DFT results

TASK predicts that SnHg2MgTe4 (I-4, #82) has a harmonic average of the effective mass of holes over crystal directions of 0.865 m_e.